the aqueous conversion of [Pb(NO3)(OH)(H2O)3] (pentagonal pyramidal, singlet, ligand bound by 2 O) to [Pb(NO3)(OH)(H2O)] (seesaw, singlet, ligand bound by 2 O) (balanced by liquid water; ligand, in any protonation state: nitrate) was studied in ωB97M-V/SMD//B3LYP-D4 with 12 explicit outer waters and a learned potential's vibrations (remark: not checked against measurements; unsure by about 10 kJ/mol), where its standard Gibbs energy change at 25 °C equals 14.0 kJ/mol. Au at the Zr position in hafnium zirconate (P2_1, no. 4) (an ordered alloy, with the pure elements as reservoirs) was studied in HSE06 hybrid DFT (remark: a hybrid suits this metal reservoir poorly; not checked against measurements), where its formation energy with Fermi level in mid gap equals 11.61 eV, its most stable charge with Fermi level in mid gap equals -1 e, its formation energy with Fermi level at valence band top (charge +1) equals 11.69 eV, its formation energy with Fermi level at valence band top (charge 0) equals 13.02 eV, its formation energy with Fermi level at valence band top (charge -1) equals 14.48 eV and its formation energy with Fermi level at valence band top (charge -2) equals 17.45 eV. Within ωB97M-V//ωB97X-D3(BJ), the pre-reaction complex of the gas-phase oxidative addition Pt(CH3)2 + CH3CH2I → Pt(C2H5)(CH3)2I (singlet) (remark: not checked against measurements) is found to have an enthalpy at 298 K relative to the separated reactants of -68.6 kJ/mol. The reaction SiH2I2 → SiH2I* + I* at a full inhibitor layer of (dimethylamino)trimethylsilane (bound by SiMe3(NMe2) → SiC5H14N* + ½ H2; 2.0 per nm²), less one molecule per cell, on clean W(110) (1.48 nm² cell) was studied in r2SCAN+rVV10 (remark: not checked against measurements; other bonds change too), where its reaction energy (from the separated reactants to the adsorbed products) equals -5.97 eV. Within DFT (PBEsol), SrPdSn3 (I4mm, no. 107) (r2SCAN structure) is found to have a mean Fermi velocity of 8.00 ×10⁵ m/s. the dissociation of adsorbed CH3 into adsorbed CH2 and H on the Al/Ni-terminated NiAl(110) surface was studied in r2SCAN+rVV10//rev-vdW-DF2 (remark: the same calculation in rev-vdW-DF2 missed its lab check), where its activation barrier from the adsorbed reactant equals 0.89 eV. Within DD-r2SCAN, a Hf–O defect pair (Hf_{Al}–O_{N}) in aluminium nitride (in its lowest form at each charge) (remark: not checked against measurements) is found to have a transition level above valence band (0/-1) of 5.38 eV, a pressure coefficient of the transition level's height above the valence band (0/-1) of 6 meV/GPa and a pressure coefficient of the transition level's depth below the conduction band (0/-1) of 38 meV/GPa. Within ωB97X-D3(BJ), gaseous MoCp2(OMe)2⁺ (doublet, cation of: bis(cyclopentadienyl)dimethoxomolybdenum) is found to have a zero-point energy of 7.023 eV. Within a collision-limit estimate on ωB97M(2)//PBE0-D3(BJ), the gas-phase reaction SiF3(NHEt) → SiF3 + NHEt (remark: not checked against measurements) is found to have a log10 of an upper bound on the high-pressure rate constant in s⁻¹ (200 °C) of -33.1, a log10 of an upper bound on the high-pressure rate constant in s⁻¹ (300 °C) of -24.0 and a log10 of an upper bound on the high-pressure rate constant in s⁻¹ (400 °C) of -17.6. the aqueous reaction of the singlet octahedral complex [ZrCl2(OH)3(H2O)]⁻ to give the singlet trigonal-bipyramidal complex [ZrCl2(OH)3]⁻ (balanced by liquid water) was studied in ωB97M-V/SMD//B3LYP-D4 with no outer waters (remark: not checked against measurements), where its standard Gibbs energy change at 25 °C equals 17.2 kJ/mol. N on O's site in rhombohedral LaAlO3 (R-3c) (charge +3, atom: N with 2 O at 1.46 to 1.51 Å, 1 Al at 1.83 Å and 2 La at 2.41 to 2.66 Å, part of the defect) was studied in r2SCAN meta-GGA, where its Bader charge of N (ground state) equals -0.44 e. Within ωB97M-V//ωB97X-D3(BJ), the process CCl4(g) + e⁻ → CCl3(g) + Cl⁺(g) + 2e⁻ is found to have a thermochemical threshold energy at 0 K of 15.91 eV. the gas-phase complex formed between MoCl5 and SiH(OSiH3)3 before they react to yield Mo(Si(OSiH3)3)Cl4 and HCl (doublet; second reactant: a molecular model of a hydride; surface modeled: silica) was studied in ωB97X-D3(BJ), where its H-Cl distance (bond that the reaction forms) equals 2.86 Å and its H-Cl Mayer bond order (bond that the reaction forms) equals 0.00. The etch step (*NH)SiF3 + H2O(g) → *NH2 + SiF3(OH)(g) (H2O breaking the last Si-N back bond) on hydroxylated α-cristobalite SiO2(101) (4.9 OH/nm², single silanols) (1.63 nm² cell) was studied in transition-state theory on HSE06-D3(BJ)//r2SCAN+rVV10 with a CCSD(T) cluster correction (remark: r2SCAN+rVV10 missed its lab check on barriers), where its log10 of the rate of crossing the barrier in s⁻¹ (from the gas at 1 Torr, per free site, 250 °C) equals -6.1, its log10 of the rate of crossing the barrier in s⁻¹ (from the gas at 1 Torr, per free site, 600 °C) equals -3.0, its log10 of the rate constant of crossing the barrier in s⁻¹ (from the adsorbed state, 25 °C) equals -13.3, its log10 of the rate constant of crossing the barrier in s⁻¹ (from the adsorbed state, 250 °C) equals -2.6 and its log10 of the rate constant of crossing the barrier in s⁻¹ (from the adsorbed state, 600 °C) equals 3.0. Within HSE06 (relaxed in HSE06) + transition-state theory with r2SCAN prefactors, interstitial H in amorphous InGaZnO4 (cooled at 3 K/ps) (168-atom sample no. 2) (remark: a learned potential made the glass; the activation energy is too high, to judge by measurements) is found to have a log10 of the defect's diffusivity in cm²/s (charge +1, at 100 °C) of -18.6, a log10 of the defect's diffusivity in cm²/s (charge +1, at 200 °C) of -14.8, a log10 of the defect's diffusivity in cm²/s (charge +1, at 300 °C) of -12.4 and a log10 of the defect's diffusivity in cm²/s (charge +1, at 400 °C) of -10.6. Within rev-vdW-DF2, Pt substituting for Mo in free-standing monolayer 2H-MoTe2 (remark: its spin or shape changed in this method; such values missed their lab check) is found to have a transition level above valence band (0/-1) of 0.72 eV, a transition level below conduction band (0/-1) of 0.39 eV, a transition level relative to the vacuum level (0/-1) of -4.36 eV, a transition level above valence band (-1/-2) of 1.35 eV, a transition level below conduction band (-1/-2) of -0.24 eV and a transition level relative to the vacuum level (-1/-2) of -3.73 eV. gaseous BiF2⁻ (triplet, anion of: bismuth difluoride) was studied in ωB97X-D3(BJ) (remark: a ground state's spin is unsure), where its Bi-F distance (center to ligand) equals 2.230 Å and its F-Bi-F angle equals 180 degrees. the aqueous half-reaction [Cu(CH3O3S)(H2O)5]⁺ + e⁻ ⇌ [Cu(CH3O3S)(H2O)3] + 2 H2O (ligand, in any protonation state: methanesulfonate) was studied in PBE0-D3(BJ)/SMD//B3LYP-D4 with 12 explicit outer waters (remark: the method's mean absolute error on like measurements is 0.19 V), where its standard reduction potential vs SHE equals 0.20 V. the decomposition of adsorbed SiI3OC(CH3)(CHC(CH3)(O)) to adsorbed acetylacetonate and adsorbed SiI3 on the ruthenium/silicon-terminated (110) face of RuSi in the CsCl structure (acac: acetylacetonate) was studied in r2SCAN+rVV10//rev-vdW-DF2 (remark: the same calculation in rev-vdW-DF2 missed its lab check; a lower, chelated state may have been missed; it probably has a faster way to split; only an estimate, as no saddle converged), where its activation barrier from the adsorbed reactant equals 0.64 eV. Within r2SCAN+rVV10, Ir(111) under a methylated silica monolayer that faces it with 4 methyl groups per Si8O12 cell (a model of a low-k dielectric) (remark: not checked against measurements; an idealized interface) is found to have a work of adhesion of 0.228 J/m². the dissociation step *Ir(CH2CHCH2)(CO) → *Ir(CO) + *CH2CHCH2 on the (111) facet of Ir was studied in harmonic transition-state theory on optB88-vdW//rev-vdW-DF2 (remark: the same calculation in rev-vdW-DF2 missed its lab check on barriers), where its log10 of the forward rate constant in s⁻¹ (200 °C) equals 6.1, its log10 of the forward rate constant in s⁻¹ (300 °C) equals 7.2, its log10 of the forward rate constant in s⁻¹ (400 °C) equals 7.9 and its log10 of the backward rate constant in s⁻¹ (300 °C, per site at unit coverages) equals 9.0. the product complex of the gas-phase protolysis IrCp(CO)2 + HI → IrI(CO)2 + CpH (singlet) was studied in ωB97X-D3(BJ), where its Ir-C distance (bond that the reaction breaks) equals 2.16 Å, its Ir-C Mayer bond order (bond that the reaction breaks) equals 2.26, its H-I distance (bond that the reaction breaks) equals 2.96 Å, its H-I Mayer bond order (bond that the reaction breaks) equals 0.00, its Ir-I distance (bond that the reaction forms) equals 2.67 Å and its Ir-I Mayer bond order (bond that the reaction forms) equals 0.70. Within DD-r2SCAN, a Si–O defect pair (Si_{Hf}–O_{i}) in ferroelectric orthorhombic hafnium(IV) oxide (in its lowest form at each charge) (remark: not checked against measurements) is found to have a relaxation volume (charge 0) of 4.1 Å³, a slope of the formation energy with tensile biaxial strain in the (001) plane (charge 0) of -213 meV/% and a slope of the formation energy with tensile strain under uniaxial stress along [100] (charge 0) of -52 meV/%. Within HSE06-D3(BJ)//r2SCAN+rVV10, H2O adsorbed on a full inhibitor layer of aniline (bound by aniline + OH* → C6H6N* + H2O; 2.3 per nm²) on hydroxylated monoclinic ZrO2(-111) facet bearing 4.5 bridging OH groups per square nanometer (1.33 nm² cell) (remark: r2SCAN+rVV10 missed its lab check on layers' densities and losses) is found to have a molecular adsorption energy (negative if bound) of -0.89 eV.